Tl6SI4 [#128], neutral vacant iodine site, 44-atom simulation cell, with respect to the elemental phases / PBEsol / defect formation energy: 2.65 eV
GeSi7 [P2/c], neutral Si vacancy (site 2 of 4), 32-atom cell, Si-rich / MS0 (remark: doubtful: it includes the strain energy of another functional's geometry) / defect formation energy: 4.42 eV
Pb2Sn4S3Se3 [P3m1], neutral S vacancy (site 2 of 3), 36-atom cell, from the pure elements / PBEsol / defect formation energy: 2.05 eV
MgZnSe2 [Cm], neutral Mg vacancy (site 2 of 4), 32-atom cell, from the pure elements / HSE06 (remark: doubtful: it includes the strain energy of another functional's geometry) / defect formation energy: 5.57 eV
Zr6GaAl [#187], neutral vacant zirconium site (site 2 of 2), 24-atom simulation cell, with respect to the elemental phases / mBEEF (remark: doubtful: it includes the strain energy of another functional's geometry) / defect formation energy: 1.87 eV
Hg5ZnTe6 [P3m1], neutral Hg vacancy (site 4 of 5), 48-atom cell, from the pure elements / r2SCAN / defect formation energy: 1.39 eV
La3AgAl3Ge2 [P31m], neutral Ge-on-Al antisite, 27-atom cell, from the pure elements / HSE06 (remark: doubtful: it includes the strain energy of another functional's geometry) / defect formation energy: 0.00 eV
RuCu8Al3 [#156], neutral aluminum-on-copper antisite (site 2 of 8), 36-atom simulation cell, with respect to the elemental phases / PBEsol / defect formation energy: -0.50 eV
Sr2Mg2SiGe [#99], neutral magnesium-on-germanium antisite, 24-atom simulation cell, with respect to the elemental phases / HSE06 (remark: doubtful: it includes the strain energy of another functional's geometry) / defect formation energy: 2.80 eV
Ge3PO4F3 [#1], neutral vacant oxygen site (site 2 of 4), 33-atom simulation cell, with respect to the elemental phases / r2SCAN / defect formation energy: 4.15 eV
Ca2RhPt3Sn4 [#115], neutral vacant tin site (site 1 of 3), 30-atom simulation cell, with respect to the elemental phases / PET-MAD-S 1.6 (machine-learned potential) / defect formation energy: 1.67 eV
Sr2FeTaO6 [#225], neutral vacant oxygen site, 30-atom simulation cell, with respect to the elemental phases / HSE06 (remark: not the ground state; doubtful: it includes the strain energy of another functional's geometry) / defect formation energy: 4.93 eV
Sr2OsO6 [#147], neutral vacant strontium site, 27-atom simulation cell, with respect to the elemental phases / HSE06 (remark: doubtful: it includes the strain energy of another functional's geometry) / defect formation energy: 6.77 eV
LaTiO3 [#167], neutral helium interstitial defect, 30-atom simulation cell, with respect to the elemental phases / MACE-MPA-0 (machine-learned potential) / defect formation energy: 0.49 eV
Ca2Pd3AuSi4 [P-4m2], neutral Ca vacancy, 40-atom cell, from the pure elements / vdW-DF3-opt1 (remark: doubtful: it includes the strain energy of another functional's geometry) / defect formation energy: 3.78 eV
HfZr5N3 [#65], neutral vacant zirconium site (site 4 of 4), 36-atom simulation cell, with respect to the elemental phases / PBEsol / defect formation energy: 4.21 eV